Calculated properties

Within r²SCAN, Mo₂ScO₆N in No. 205 is found to have a net magnetic moment of 0.0 μB/atom.
Within r²SCAN, Ni₄WTa₃B₄ in No. 6 is found to have a net magnetic moment of 0.0 μB/atom.
Pt₃Zr₅ in No. 193 was studied in r²SCAN, where its net magnetic moment equals 0.0 μB/atom.
Mo₂O₃ in No. 163 was studied in r2SCAN+U, where its net magnetic moment equals 0.0 μB/atom.
Within r2SCAN+rVV10, Sn₂HgSe₃ in No. 160 is found to have a net magnetic moment of 0.0 μB/atom.
Within r2SCAN+rVV10, ThAsTe2 in Cmcm is found to have a net magnetic moment of 0.0 μB/atom.
BaGeSe₂ in No. 9 was studied in r2SCAN+rVV10, where its net magnetic moment equals 0.0 μB/atom.
Ta₂HfSc₆C₆N₃ in No. 164 was studied in r²SCAN, where its net magnetic moment equals 0.0 μB/atom.
In₃ZnAsS₄ in No. 1 was studied in r2SCAN+rVV10, where its net magnetic moment equals 0.0 μB/atom.
MoZn₃O₄ in No. 131 was studied in r2SCAN+U, where its net magnetic moment equals 0.0 μB/atom.
Within r2SCAN+rVV10, SnBaTl₂Te₄ in No. 62 is found to have a net magnetic moment of 0.0 μB/atom.
Sn₂ZrSe₄ in No. 55 was studied in r²SCAN, where its net magnetic moment equals 0.0 μB/atom.
Within HSE, KGa5SnAsP5 in P3m1 is found to have a net magnetic moment of 0.0 μB/atom.
Within HSE, TbBiO3 in R3c (remark: 4f moments left out) is found to have a net magnetic moment of 0.0 μB/atom.
Cs3Ti2S2Br7 in Cmcm was studied in r²SCAN, where its net magnetic moment equals 0.0 μB/atom.
SrSc2O4 in Cmcm was studied in r²SCAN, where its net magnetic moment equals 0.0 μB/atom.
BeZn2SnP2Te2 in P-4m2 was studied in r2SCAN+rVV10, where its net magnetic moment equals 0.0 μB/atom.
Within r2SCAN+rVV10, NaTlSb4 in C2 is found to have a net magnetic moment of 0.0 μB/atom.
Within r2SCAN+U, CuO in No. 154 is found to have a net magnetic moment of 0.0 μB/atom.
Nb₃Sb₂Te₅ in No. 217 was studied in r²SCAN, where its net magnetic moment equals 0.0 μB/atom.
Within r²SCAN, VNiNaO₄ in No. 148 is found to have a net magnetic moment of 0.0 μB/atom.
Within r²SCAN, V₂Mg₄O₉ in No. 165 is found to have a net magnetic moment of 0.0 μB/atom.
Within r2SCAN+rVV10, Bi₄SiTe₇ in No. 164 is found to have a net magnetic moment of 0.0 μB/atom.
IrRuLa₂B₂ in No. 4 was studied in GGA-PBEsol, where its net magnetic moment equals 0.0 μB/atom.